Relaxed structures from a DFT study of O on C's site at the intrinsic stacking fault on (111) in C (Fd-3m)

They can include metastable forms, forms that only their symmetry keeps from distorting, and reference structures, such as a clean host or a free molecule. Many lattices were held, and may come from another functional. Learned potentials proposed many of the starting structures, and made any amorphous part.

A periodic cell with the fault and a point defect at one site (263 C and 1 O atoms), relaxed in r2SCAN:
264
Lattice="7.5537 -4.3611 0 0 8.7223 0 0 0 22.6721" pbc="T T T"
C 3.777 -2.171 1.515
C 6.295 -2.172 1.513
C 0.002 0.01 1.512
C 2.518 0.01 1.515
C 5.034 0.01 1.512
C 1.26 2.19 1.514
C 3.776 2.19 1.514
C 6.295 2.19 1.513
C 0 4.371 1.512
C 2.518 4.371 1.514
C 5.037 4.371 1.512
C 1.259 6.552 1.515
C 5.036 -2.897 2.027
C 1.26 -0.716 2.029
C 3.776 -0.716 2.029
C 6.292 -0.716 2.023
C 0.002 1.463 2.027
C 2.518 1.463 2.03
C 5.035 1.463 2.027
C 1.259 3.645 2.026
C 3.777 3.645 2.026
C 6.298 3.646 2.023
C 0 5.825 2.027
C 2.518 5.827 2.029
C 5.036 -2.895 3.568
C 1.261 -0.712 3.573
C 3.776 -0.712 3.573
C 6.29 -0.712 3.561
C 0.001 1.467 3.569
C 2.518 1.466 3.573
C 5.036 1.467 3.569
C 1.258 3.648 3.566
C 3.778 3.647 3.566
C 6.3 3.649 3.561
C 0 5.827 3.568
C 2.518 5.829 3.572
C 6.297 -3.621 4.08
C 2.518 -1.436 4.091
C 5.033 -1.44 4.081
C 7.546 -1.436 4.069
C 1.261 0.741 4.092
C 3.775 0.741 4.092
C 6.293 0.74 4.08
C 2.518 2.92 4.085
C 5.044 2.926 4.07
C 1.259 5.101 4.082
C 3.777 5.101 4.082
C 0.003 7.282 4.081
C 6.297 -3.619 5.622
C 2.518 -1.437 5.641
C 5.032 -1.441 5.623
C 7.539 -1.43 5.599
C 1.258 0.747 5.642
C 3.778 0.747 5.642
C 6.293 0.742 5.621
C 2.518 2.921 5.626
C 5.051 2.931 5.6
C 1.26 5.101 5.623
C 3.777 5.101 5.623
C 0.004 7.281 5.623
C 3.776 -2.171 6.142
C 6.289 -2.166 6.133
C 0.002 0.011 6.143
C 5.035 0.011 6.143
C 7.548 0.018 6.132
C 1.242 2.207 6.136
C 3.795 2.207 6.136
C 6.302 2.195 6.133
C 2.518 4.371 6.137
C 5.042 4.379 6.132
C 1.26 6.551 6.142
C 2.518 0.031 6.177
C 1.052 2.31 7.59
C 3.985 2.31 7.59
C 6.27 -2.171 7.681
C 2.518 -0.096 7.733
C 0.005 0.008 7.683
C 5.031 0.008 7.683
C 7.54 0.027 7.677
C 6.321 2.19 7.681
C 2.518 4.358 7.677
C 5.05 4.388 7.677
C 1.256 6.529 7.685
C 3.78 6.529 7.685
C 5.034 -2.902 8.195
C 7.539 -2.89 8.185
C 3.787 -0.756 8.211
C 6.288 -0.719 8.196
C 5.051 1.471 8.185
C 1.243 3.639 8.18
C 3.794 3.64 8.18
C 6.302 3.642 8.196
C 0.003 5.821 8.195
C 2.518 5.805 8.196
C 1.249 7.967 8.211
O 2.519 1.224 8.366
C 6.294 -0.737 9.738
C 0.002 1.446 9.735
C 5.035 1.446 9.735
C 1.258 3.611 9.723
C 3.779 3.611 9.723
C 6.297 3.624 9.738
C 0 5.801 9.738
C 2.518 5.797 9.738
C 5.037 5.8 9.738
C 3.785 -0.754 9.752
C 2.518 1.364 9.817
C 1.252 7.968 9.752
C 2.518 2.87 10.225
C 5.04 -1.474 10.263
C 1.246 0.693 10.283
C 3.791 0.693 10.283
C 6.294 0.715 10.255
C 0 2.893 10.253
C 5.036 2.893 10.253
C 7.55 2.887 10.263
C 1.261 5.067 10.253
C 3.776 5.067 10.253
C 6.297 5.076 10.255
C 2.518 7.246 10.265
C 5.039 -1.472 11.825
C 1.251 0.705 11.836
C 3.786 0.705 11.836
C 6.296 0.713 11.821
C 0.001 2.893 11.819
C 2.518 2.884 11.811
C 5.036 2.893 11.819
C 7.552 2.89 11.825
C 1.26 5.071 11.818
C 3.777 5.071 11.818
C 6.295 5.074 11.821
C 2.518 7.251 11.826
C 7.551 -2.922 12.348
C 6.296 -0.741 12.344
C 2.518 1.434 12.347
C 5.039 1.439 12.348
C 1.26 3.617 12.337
C 3.776 3.617 12.337
C 6.294 3.62 12.344
C 0 5.798 12.343
C 2.518 5.798 12.343
C 5.036 5.798 12.343
C 3.78 -0.746 12.351
C 1.257 7.976 12.351
C 7.552 -2.919 13.909
C 3.778 -0.741 13.911
C 6.296 -0.739 13.907
C 2.518 1.441 13.909
C 5.038 1.442 13.909
C 1.26 3.621 13.904
C 3.776 3.621 13.904
C 6.295 3.623 13.907
C 0.001 5.802 13.907
C 2.518 5.801 13.907
C 5.036 5.802 13.907
C 1.259 7.982 13.911
C 5.037 -1.466 14.427
C 1.259 0.715 14.427
C 3.778 0.715 14.427
C 6.296 0.716 14.426
C 0.001 2.897 14.425
C 2.518 2.896 14.424
C 5.036 2.897 14.425
C 1.26 5.076 14.424
C 3.777 5.076 14.424
C 6.294 5.077 14.426
C 0 7.256 14.426
C 2.518 7.256 14.427
C 5.037 -1.462 15.966
C 1.259 0.719 15.966
C 3.777 0.719 15.966
C 6.295 0.719 15.966
C 0.001 2.9 15.965
C 2.518 2.9 15.965
C 5.036 2.9 15.965
C 1.259 5.079 15.965
C 3.777 5.079 15.965
C 6.295 5.08 15.966
C 0 7.26 15.966
C 2.518 7.26 15.966
C 6.295 -2.188 16.479
C 2.518 -0.007 16.479
C 5.036 -0.007 16.479
C 1.259 2.174 16.479
C 3.777 2.174 16.479
C 6.295 2.174 16.479
C 0.001 4.354 16.479
C 2.518 4.354 16.479
C 5.036 4.354 16.479
C 1.259 6.534 16.479
C 3.777 6.534 16.479
C 0 8.715 16.479
C 6.295 -2.184 18.02
C 2.518 -0.004 18.021
C 5.036 -0.004 18.021
C 1.259 2.177 18.02
C 3.777 2.177 18.02
C 6.295 2.177 18.021
C 0 4.358 18.02
C 2.518 4.357 18.02
C 5.036 4.358 18.021
C 1.259 6.538 18.02
C 3.777 6.538 18.02
C 0 8.719 18.02
C 3.777 -0.73 18.534
C 6.295 -0.73 18.534
C 0 1.451 18.534
C 2.518 1.451 18.534
C 5.036 1.451 18.534
C 1.259 3.632 18.534
C 3.777 3.632 18.534
C 6.295 3.632 18.534
C 0 5.812 18.534
C 2.518 5.812 18.534
C 5.036 5.812 18.534
C 1.259 7.993 18.534
C 5.036 -2.907 20.076
C 1.259 -0.726 20.076
C 3.777 -0.726 20.076
C 6.295 -0.726 20.076
C 0 1.455 20.076
C 2.518 1.455 20.075
C 5.036 1.455 20.076
C 1.259 3.635 20.076
C 3.777 3.635 20.076
C 6.295 3.635 20.076
C 0 5.816 20.076
C 2.518 5.816 20.076
C 6.295 -3.632 20.589
C 2.518 -1.452 20.589
C 5.036 -1.452 20.589
C 1.259 0.729 20.589
C 3.777 0.729 20.589
C 6.295 0.729 20.589
C 0 2.909 20.589
C 2.518 2.909 20.589
C 5.036 2.909 20.589
C 1.259 5.09 20.589
C 3.777 5.09 20.589
C 0 7.27 20.589
C 6.295 -3.629 22.13
C 2.518 -1.448 22.131
C 5.036 -1.449 22.131
C 1.26 0.732 22.13
C 3.777 0.732 22.13
C 6.295 0.732 22.13
C 0 2.913 22.131
C 2.518 2.913 22.131
C 5.036 2.912 22.131
C 1.259 5.094 22.131
C 3.777 5.094 22.131
C 0 7.274 22.131
C 3.777 -2.174 22.645
C 6.295 -2.175 22.644
C 0.001 0.006 22.643
C 2.518 0.006 22.645
C 5.035 0.006 22.643
C 1.26 2.187 22.645
C 3.777 2.187 22.645
C 6.295 2.186 22.644
C 0 4.367 22.644
C 2.518 4.368 22.645
C 5.036 4.367 22.644
C 1.259 6.548 22.645

A periodic cell with the fault and a point defect at one site (263 C and 1 O atoms), relaxed in r2SCAN:
264
Lattice="7.5537 -4.3611 0 0 8.7223 0 0 0 22.6721" pbc="T T T"
C 6.294 -2.181 1.508
C 0.001 0 1.506
C 2.518 0 1.509
C 5.035 0 1.508
C 1.259 2.18 1.509
C 3.777 2.18 1.51
C 6.295 2.18 1.509
C -0.001 4.36 1.509
C 2.518 4.36 1.508
C 5.036 4.361 1.509
C 1.259 6.54 1.508
C 3.776 6.541 1.509
C 5.035 -2.908 2.022
C 3.776 -0.727 2.023
C 6.293 -0.727 2.021
C -0.001 1.453 2.02
C 2.518 1.453 2.023
C 5.036 1.453 2.023
C 1.259 3.633 2.022
C 3.776 3.634 2.023
C 6.297 3.635 2.018
C 0 5.813 2.022
C 2.517 5.813 2.021
C 1.259 7.994 2.02
C 5.035 -2.907 3.563
C 7.551 -2.908 3.559
C 3.776 -0.727 3.563
C 6.292 -0.727 3.561
C 2.517 1.453 3.564
C 5.037 1.454 3.563
C 1.259 3.633 3.563
C 3.779 3.634 3.563
C 6.299 3.636 3.555
C 0 5.813 3.563
C 2.517 5.811 3.561
C 1.258 7.993 3.559
C 6.294 -3.633 4.074
C 5.033 -1.453 4.077
C 7.549 -1.453 4.07
C 1.255 0.724 4.07
C 3.776 0.728 4.081
C 6.294 0.726 4.077
C 2.519 2.906 4.081
C 5.045 2.912 4.065
C 1.259 5.085 4.077
C 3.776 5.087 4.078
C 0.001 7.267 4.074
C 2.517 7.263 4.07
C 6.291 -3.632 5.616
C 5.031 -1.452 5.62
C 7.544 -1.452 5.606
C 1.248 0.72 5.606
C 3.776 0.73 5.625
C 6.294 0.726 5.62
C 2.52 2.905 5.625
C 5.051 2.916 5.595
C 1.259 5.082 5.62
C 3.776 5.087 5.62
C 0.001 7.264 5.616
C 2.515 7.259 5.607
C 6.287 -2.178 6.131
C 2.505 -0.014 6.113
C 5.032 0.002 6.137
C 7.552 -0.005 6.133
C 1.241 2.176 6.113
C 3.802 2.194 6.133
C 6.302 2.179 6.131
C 2.518 4.356 6.137
C 5.038 4.367 6.131
C 7.546 4.356 6.13
C 1.258 6.534 6.131
C 3.773 6.542 6.133
C 2.454 -0.072 7.623
C 1.165 2.16 7.623
C 3.996 2.307 7.596
C 3.766 -2.172 7.678
C 6.275 -2.172 7.679
C 5.025 0.015 7.679
C 6.323 2.175 7.681
C 0.002 4.347 7.678
C 2.526 4.344 7.679
C 5.046 4.388 7.681
C 7.539 4.352 7.676
C 1.257 6.52 7.679
O 2.32 1.339 8.064
C 5.031 -2.888 8.195
C 7.52 -2.914 8.189
C 3.754 -0.698 8.195
C 6.287 -0.723 8.195
C 5.051 1.471 8.189
C 1.273 3.6 8.195
C 3.8 3.638 8.188
C 6.296 3.634 8.196
C 0.015 5.801 8.195
C 2.518 5.806 8.195
C 1.237 7.969 8.189
C 5.033 -2.902 9.738
C 1.26 -0.728 9.74
C 3.765 -0.714 9.739
C 6.292 -0.724 9.738
C 0 1.455 9.74
C 5.035 1.459 9.738
C 1.264 3.617 9.739
C 3.781 3.631 9.738
C 6.296 3.635 9.74
C 0.004 5.809 9.738
C 2.519 5.811 9.738
C 2.518 1.454 9.964
C 6.295 -3.632 10.258
C 7.553 -1.457 10.258
C 5.031 -1.448 10.255
C 1.261 0.728 10.282
C 3.772 0.735 10.274
C 6.294 0.729 10.257
C 2.523 2.898 10.274
C 5.037 2.908 10.258
C 1.262 5.08 10.255
C 3.778 5.086 10.257
C 0.002 7.267 10.258
C 2.515 7.268 10.258
C 6.293 -3.634 11.825
C 2.517 -1.452 11.825
C 5.036 -1.453 11.823
C 3.79 0.723 11.849
C 6.297 0.726 11.824
C 0.002 2.906 11.825
C 2.521 2.92 11.849
C 5.036 2.907 11.826
C 1.26 5.087 11.823
C 3.778 5.09 11.824
C 0 7.266 11.825
C 1.245 0.719 11.851
C 5.035 -2.907 12.345
C 6.296 -0.727 12.345
C 6.294 3.634 12.346
C 0.001 5.814 12.345
C 2.519 5.816 12.345
C 7.549 -2.909 12.355
C 3.78 -0.729 12.352
C 2.518 1.453 12.367
C 5.041 1.454 12.354
C 1.259 3.637 12.352
C 3.78 3.639 12.354
C 1.256 7.991 12.355
C 5.036 -2.907 13.91
C 7.551 -2.907 13.916
C 3.777 -0.729 13.915
C 6.295 -0.727 13.91
C 2.518 1.454 13.921
C 5.039 1.455 13.915
C 1.258 3.635 13.914
C 3.78 3.636 13.915
C 6.296 3.634 13.911
C 0.001 5.814 13.91
C 2.518 5.814 13.91
C 1.259 7.992 13.916
C 6.294 -3.634 14.43
C 5.036 -1.454 14.429
C 7.553 -1.453 14.431
C 1.258 0.726 14.434
C 3.778 0.726 14.433
C 6.296 0.727 14.429
C 2.519 2.909 14.433
C 5.038 2.908 14.431
C 1.259 5.088 14.429
C 3.778 5.089 14.43
C 0 7.267 14.43
C 2.518 7.267 14.431
C 6.294 -3.635 15.969
C 2.518 -1.454 15.969
C 5.037 -1.454 15.968
C 1.258 0.726 15.97
C 3.778 0.726 15.97
C 6.296 0.726 15.968
C 0 2.908 15.969
C 2.518 2.908 15.97
C 5.037 2.908 15.97
C 1.259 5.088 15.968
C 3.777 5.089 15.969
C 0 7.268 15.969
C 3.777 -2.18 16.482
C 6.295 -2.181 16.482
C 0 -0.001 16.483
C 2.518 0 16.483
C 5.037 0 16.482
C 1.259 2.181 16.483
C 3.777 2.181 16.483
C 6.295 2.18 16.482
C 0 4.361 16.482
C 2.518 4.362 16.482
C 5.036 4.361 16.482
C 1.259 6.542 16.482
C 3.777 -2.181 18.022
C 6.295 -2.181 18.022
C 0 0 18.022
C 2.518 0 18.022
C 5.036 0 18.022
C 1.259 2.181 18.022
C 3.777 2.181 18.022
C 6.295 2.18 18.022
C 0 4.361 18.022
C 2.518 4.361 18.022
C 5.036 4.361 18.022
C 1.259 6.542 18.022
C 5.036 -2.908 18.535
C 1.259 -0.727 18.535
C 3.777 -0.727 18.535
C 6.295 -0.727 18.535
C 0 1.454 18.535
C 2.518 1.454 18.535
C 5.036 1.453 18.535
C 1.259 3.634 18.535
C 3.777 3.634 18.535
C 6.295 3.634 18.535
C 0 5.815 18.535
C 2.518 5.815 18.535
C 5.036 -2.908 20.075
C 1.259 -0.727 20.075
C 3.777 -0.727 20.075
C 6.295 -0.727 20.075
C 0 1.453 20.075
C 2.518 1.453 20.075
C 5.036 1.453 20.075
C 1.259 3.634 20.075
C 3.777 3.634 20.075
C 6.295 3.634 20.075
C 0 5.814 20.075
C 2.518 5.815 20.075
C 6.295 -3.635 20.588
C 2.518 -1.454 20.588
C 5.036 -1.454 20.588
C 1.259 0.727 20.588
C 3.777 0.727 20.588
C 6.295 0.726 20.588
C 0 2.907 20.588
C 2.518 2.907 20.588
C 5.036 2.907 20.588
C 1.259 5.088 20.588
C 3.777 5.088 20.588
C 0 7.268 20.588
C 6.295 -3.635 22.128
C 2.518 -1.454 22.128
C 5.036 -1.454 22.128
C 1.259 0.727 22.127
C 3.777 0.727 22.128
C 6.295 0.726 22.128
C 0 2.907 22.128
C 2.518 2.907 22.128
C 5.036 2.907 22.128
C 1.259 5.087 22.128
C 3.777 5.088 22.128
C 0 7.268 22.127
C 3.777 -2.181 22.641
C 6.294 -2.181 22.641
C 0.001 0 22.639
C 2.518 0 22.641
C 5.035 0 22.641
C 1.259 2.18 22.641
C 3.777 2.18 22.642
C 6.295 2.18 22.641
C 0 4.36 22.641
C 2.518 4.36 22.641
C 5.036 4.361 22.641
C 1.259 6.541 22.641

A periodic cell with the fault and a point defect at one site (263 C and 1 O atoms), relaxed in r2SCAN:
264
Lattice="7.5537 -4.3611 0 0 8.7223 0 0 0 22.6721" pbc="T T T"
C 1.045 2.304 1.43
C 6.268 -2.185 1.516
C 2.58 -0.065 1.454
C 0.011 0.015 1.513
C 5.049 -0.008 1.51
C 7.543 0.025 1.516
C 3.864 2.158 1.454
C 6.312 2.188 1.514
C 2.51 4.344 1.513
C 5.033 4.346 1.513
C 3.778 6.522 1.514
C 1.27 6.551 1.513
O 2.704 1.345 1.878
C 7.541 -2.891 2.024
C 1.281 -0.696 2.029
C 3.797 -0.75 2.023
C 6.293 -0.726 2.031
C 5.065 1.447 2.023
C 1.238 3.637 2.025
C 3.761 3.599 2.029
C 6.302 3.638 2.03
C 0.004 5.833 2.03
C 2.518 5.807 2.03
C 5.021 5.801 2.03
C 1.27 -0.712 3.576
C 3.774 -0.725 3.576
C 6.292 -0.726 3.576
C 0 1.457 3.576
C 5.032 1.454 3.576
C 1.255 3.631 3.576
C 3.769 3.617 3.576
C 6.296 3.637 3.575
C 0.001 5.821 3.575
C 2.516 5.812 3.575
C 5.03 5.81 3.575
C 2.514 1.455 3.838
C 6.295 -3.633 4.09
C 2.519 -1.453 4.089
C 5.033 -1.454 4.09
C 7.551 -1.453 4.091
C 1.261 0.735 4.113
C 3.773 0.729 4.118
C 6.293 0.729 4.09
C 2.511 2.901 4.113
C 5.035 2.905 4.089
C 1.257 5.086 4.09
C 3.772 5.08 4.088
C 0.004 7.276 4.088
C 5.035 -1.455 5.636
C 7.55 -1.452 5.636
C 6.295 0.727 5.636
C 5.035 2.907 5.635
C 1.257 5.09 5.636
C 3.774 5.086 5.635
C 6.292 5.088 5.636
C 0 7.271 5.635
C 2.517 7.268 5.635
C 1.243 0.722 5.66
C 3.791 0.718 5.661
C 2.513 2.923 5.66
C 6.293 -2.181 6.149
C 7.553 0.001 6.149
C 6.294 2.181 6.148
C 5.034 4.361 6.148
C 1.257 6.543 6.148
C 3.776 6.541 6.148
C 2.517 -0.003 6.158
C 5.042 -0.004 6.162
C 1.253 2.184 6.16
C 3.779 2.182 6.158
C 2.515 4.369 6.162
C 7.545 4.358 6.162
C 6.293 -2.181 7.692
C 2.516 -0.002 7.696
C 5.04 -0.003 7.698
C 7.553 0.001 7.692
C 1.255 2.182 7.697
C 3.777 2.182 7.696
C 6.294 2.181 7.691
C 2.516 4.366 7.698
C 5.034 4.361 7.691
C 7.548 4.359 7.698
C 1.258 6.542 7.692
C 3.776 6.541 7.691
C 7.55 -2.908 8.208
C 3.777 -0.728 8.207
C 6.296 -0.728 8.209
C 2.517 1.454 8.207
C 5.036 1.453 8.208
C 7.553 1.454 8.205
C 1.257 3.636 8.208
C 3.776 3.636 8.208
C 6.291 3.633 8.209
C 2.517 5.817 8.208
C 5.034 5.815 8.205
C 1.256 7.995 8.208
C 5.035 -2.907 9.745
C 7.552 -2.907 9.746
C 3.777 -0.727 9.746
C 6.295 -0.728 9.746
C 2.517 1.454 9.745
C 5.036 1.454 9.746
C 7.553 1.454 9.745
C 1.258 3.635 9.746
C 3.776 3.635 9.746
C 6.292 3.634 9.746
C 2.517 5.817 9.746
C 1.258 7.995 9.746
C 2.517 -1.453 10.264
C 5.035 -1.454 10.263
C 1.258 0.727 10.263
C 3.776 0.727 10.262
C 6.295 0.727 10.263
C -0.001 2.907 10.264
C 2.517 2.908 10.263
C 5.035 2.907 10.264
C 7.552 2.907 10.263
C 1.258 5.089 10.263
C 3.776 5.089 10.263
C 6.293 5.088 10.263
C 6.294 -3.634 11.825
C 2.518 -1.453 11.825
C 5.036 -1.454 11.825
C 1.258 0.727 11.824
C 3.777 0.727 11.824
C 6.295 0.727 11.824
C 0 2.907 11.825
C 2.518 2.908 11.824
C 5.035 2.907 11.825
C 1.259 5.088 11.824
C 3.776 5.088 11.825
C -0.001 7.269 11.824
C 5.035 -2.907 12.346
C 1.259 -0.727 12.346
C 3.777 -0.727 12.345
C 6.295 -0.727 12.346
C 0 1.454 12.346
C 2.518 1.454 12.345
C 5.036 1.454 12.346
C 1.259 3.634 12.346
C 3.777 3.634 12.346
C 6.294 3.634 12.346
C 0 5.815 12.346
C 2.518 5.815 12.346
C 5.036 -2.907 13.907
C 1.259 -0.727 13.907
C 3.777 -0.727 13.907
C 6.295 -0.727 13.907
C 0 1.454 13.907
C 2.518 1.454 13.907
C 5.036 1.454 13.907
C 1.259 3.634 13.907
C 3.777 3.634 13.907
C 6.295 3.634 13.907
C 0 5.815 13.907
C 2.518 5.815 13.907
C 6.295 -3.634 14.424
C 2.518 -1.454 14.424
C 5.036 -1.454 14.424
C 1.259 0.727 14.424
C 3.777 0.727 14.424
C 6.295 0.727 14.424
C 0 2.908 14.425
C 2.518 2.907 14.424
C 5.036 2.907 14.424
C 1.259 5.088 14.424
C 3.777 5.088 14.424
C 0 7.269 14.424
C 6.295 -3.634 15.962
C 2.518 -1.454 15.962
C 5.036 -1.454 15.962
C 1.259 0.727 15.962
C 3.777 0.727 15.962
C 6.295 0.727 15.962
C 0 2.907 15.963
C 2.518 2.907 15.962
C 5.036 2.908 15.962
C 1.259 5.088 15.962
C 3.777 5.088 15.962
C 0.001 7.269 15.962
C 3.777 -2.181 16.475
C 6.295 -2.181 16.476
C 0.001 0 16.476
C 2.518 0 16.476
C 5.036 0 16.474
C 1.259 2.181 16.476
C 3.777 2.181 16.476
C 6.296 2.181 16.475
C 0 4.361 16.476
C 2.518 4.361 16.475
C 5.036 4.361 16.476
C 1.259 6.542 16.476
C 6.295 -2.181 18.015
C 0.001 0 18.015
C 2.518 0 18.015
C 5.035 0 18.012
C 1.259 2.18 18.016
C 3.777 2.181 18.015
C 6.296 2.181 18.014
C 0 4.361 18.015
C 2.518 4.36 18.015
C 5.036 4.361 18.016
C 1.26 6.541 18.016
C 3.777 6.54 18.015
C 5.036 -2.908 18.529
C 1.259 -0.727 18.529
C 3.777 -0.728 18.526
C 6.292 -0.726 18.525
C 0 1.453 18.529
C 2.518 1.453 18.529
C 5.037 1.454 18.526
C 1.259 3.634 18.529
C 3.777 3.634 18.529
C 6.297 3.635 18.528
C 0.001 5.815 18.529
C 2.518 5.813 18.528
C 7.553 -2.906 20.069
C 1.26 -0.727 20.07
C 3.778 -0.73 20.065
C 6.291 -0.725 20.062
C 2.519 1.453 20.07
C 5.039 1.454 20.065
C 1.258 3.634 20.069
C 3.777 3.633 20.07
C 6.298 3.635 20.067
C 0.001 5.815 20.07
C 2.519 5.811 20.067
C 5.036 5.813 20.07
C 6.295 -3.635 20.584
C 5.035 -1.455 20.581
C 7.545 -1.449 20.573
C 1.26 0.728 20.586
C 3.781 0.724 20.576
C 6.296 0.728 20.581
C 2.517 2.906 20.586
C 5.041 2.909 20.576
C 1.26 5.087 20.584
C 3.777 5.085 20.584
C 0.002 7.269 20.584
C 2.519 7.263 20.577
C 6.295 -3.635 22.127
C 5.035 -1.458 22.123
C 7.538 -1.445 22.103
C 1.259 0.729 22.13
C 3.788 0.72 22.11
C 6.298 0.729 22.123
C 2.516 2.905 22.13
C 5.046 2.909 22.112
C 1.26 5.087 22.127
C 3.777 5.083 22.127
C 0.004 7.27 22.127
C 2.521 7.258 22.112
C 6.288 -2.182 22.638
C 0.004 0.002 22.643
C 2.531 -0.015 22.616
C 5.044 -0.005 22.636
C 7.551 0.006 22.638
C 1.236 2.193 22.638
C 3.796 2.176 22.616
C 6.302 2.183 22.638
C 2.518 4.356 22.643
C 5.037 4.357 22.64
C 1.263 6.542 22.64
C 3.778 6.534 22.638
